Calculated properties

With r²SCAN+rVV10, we obtain for KSiB$_{3}$ [R$\bar{3}$m, rhombohedral] a net spin moment of 0.00 Bohr magnetons per atom.
With r²SCAN+rVV10, we obtain for Mo$_{3}$Ir$_{3}$Ga [P6$_{3}$/m, hexagonal] a net spin moment of 0.00 Bohr magnetons per atom.
Calculations on HoPdSb [Pnma, orthorhombic] with r²SCAN (remark: 4f moments left out) yield a net spin moment of 0.00 Bohr magnetons per atom.
With r²SCAN, we obtain for Zr$_{2}$Fe$_{2}$GeSi [P$\bar{6}$, hexagonal] a net spin moment of 0.00 Bohr magnetons per atom.
With r²SCAN, we obtain for NbRh [P4/mmm, tetragonal] a net spin moment of 0.00 Bohr magnetons per atom.
Calculations on LiTh$_{2}$I$_{3}$ [I4/mmm, tetragonal] with r²SCAN+rVV10 (remark: the magnetic order is undecided) yield a net spin moment of 0.09 Bohr magnetons per atom.
Calculations on AgC$_{4}$N$_{3}$ (silver(I) tricyanomethanide) [Ima2, orthorhombic] with r²SCAN+D4 yield a net spin moment of 0.00 Bohr magnetons per atom.
With r²SCAN, we obtain for PdGe64 [R-3m] a net spin moment of 0.00 Bohr magnetons per atom.
Calculations on Cd2C2O3SI4 [P1] with r²SCAN yield a net spin moment of 0.00 Bohr magnetons per atom.
With r²SCAN, we obtain for ThPaN$_{2}$ [P4/mmm, tetragonal] a net spin moment of 0.00 Bohr magnetons per atom.
Calculations on tetragonal Ni<sub>2</sub>WC<sub>8</sub>N<sub>8</sub> [I4/mcm] with r²SCAN yield a net spin moment of 0.00 Bohr magnetons per atom.
With r²SCAN, we obtain for Na$_{8}$Zr$_{18}$N$_{27}$ [P$\bar{3}$m1, trigonal] a net spin moment of 0.00 Bohr magnetons per atom.
Calculations on Ta$_{2}$NiAs [P2$_{1}$/m, monoclinic] with r²SCAN yield a net spin moment of 0.00 Bohr magnetons per atom.
Calculations on Li$_{5}$Bi$_{4}$S$_{9}$ [I4/mmm, tetragonal] with r²SCAN+rVV10 yield a net spin moment of 0.00 Bohr magnetons per atom.
Calculations on Ti2Ru4SnSi [P4/mmm] with r²SCAN yield a net spin moment of 0.00 Bohr magnetons per atom.
With LDA, we obtain for Si$_{5}$O(AsO$_{4}$)$_{6}$ [R$\bar{3}$, rhombohedral] a net spin moment of 0.00 Bohr magnetons per atom.